Computed values

Crystal; Case; Method; Result
the second transition state in the aqueous cleavage of the B-N bond of B(OH)2-NHB(NH2)2 (a cluster model of boron nitride) by F⁻; "3 further explicit waters, etchant at 1 mol/L, associative path; at this point: H transfer"; ωB97M-V/SMD//B3LYP-D4; "B-N Wiberg bond order (bond to the leaving group) 0.68; IAO charge on the central B atom 0.91 e; intrinsic atomic orbital (IAO) charge of the departing nitrogen -0.82 e"
the third transition state in the aqueous cleavage of the B-N bond of B(OH)2-NHB(NH2)2 (a cluster model of boron nitride) by water; "3 further explicit waters, in pure water, associative path; at this point: B-N breaks"; ωB97M-V/SMD//B3LYP-D4; "B-N Wiberg bond order (bond to the leaving group) 0.27; IAO charge on the central B atom 0.91 e; intrinsic atomic orbital (IAO) charge of the departing nitrogen -0.79 e"
the fourth transition state in the aqueous cleavage of the B-N bond of B(OH)2-NHBH2 (a cluster model of boron nitride) by HF with H3O⁺; "3 further explicit waters, etchant at 1 mol/L, its parts already together, associative path; at this point: B-N breaks and H transfer"; ωB97M-V/SMD//B3LYP-D4; "B-N Wiberg bond order (bond to the leaving group) 0.27; IAO charge on the central B atom 1.01 e; intrinsic atomic orbital (IAO) charge of the departing nitrogen -0.77 e"
third transition state in the aqueous cleavage of the B-N bond of B(OH)2-NHB(NH2)2 (a cluster model of boron nitride) by acid hydrolysis with H3O⁺; "3 further explicit waters, etchant at 1 mol/L, associative path; at this point: B-N breaks"; ωB97M-V/SMD//B3LYP-D4; "B-N Wiberg bond order (bond to the leaving group) 0.34; IAO charge on the central B atom 0.90 e; intrinsic atomic orbital (IAO) charge of the departing nitrogen -0.77 e"
the first transition state in the aqueous cleavage of the B-N bond of B(OH)2-NHSiH3 (a cluster model of SiBN) by HF; "3 further explicit waters, etchant at 1 mol/L, associative path; at this point: B-F forms and H transfer"; ωB97M-V/SMD//B3LYP-D4; "B-N Wiberg bond order (bond to the leaving group) 0.94; IAO charge on the central B atom 0.86 e; intrinsic atomic orbital (IAO) charge of the departing nitrogen -1.04 e; Wiberg bond index of the forming B–F bond 0.32"
second transition state in the aqueous cleavage of the B-N bond of B(OH)2-NHB(NH2)2 (a cluster model of boron nitride) by HF; "3 further explicit waters, etchant at 1 mol/L, associative path; at this point: B-N breaks"; ωB97M-V/SMD//B3LYP-D4; "B-N Wiberg bond order (bond to the leaving group) 0.21; IAO charge on the central B atom 0.99 e; intrinsic atomic orbital (IAO) charge of the departing nitrogen -0.79 e"
the second transition state in the aqueous cleavage of the B-N bond of B(OH)2-NHB(NH2)2 (a cluster model of boron nitride) by HF2⁻; "3 further explicit waters, etchant at 1 mol/L, associative path; at this point: 2 H transfers"; ωB97M-V/SMD//B3LYP-D4; "B-N Wiberg bond order (bond to the leaving group) 0.76; IAO charge on the central B atom 0.89 e; intrinsic atomic orbital (IAO) charge of the departing nitrogen -0.88 e"
first transition state for B-N bond breaking in aqueous etching of SiBN (cluster model B(OH)2-NHSiH3, H2O attack assisted by H3PO4); "3 further explicit waters, etchant at 1 mol/L, associative path; at this point: B-O forms"; ωB97M-V/SMD//B3LYP-D4; "B-N Wiberg bond order (bond to the leaving group) 0.71; IAO charge on the central B atom 0.88 e; intrinsic atomic orbital (IAO) charge of the departing nitrogen -0.86 e; Wiberg bond index of the forming B–O bond 0.26"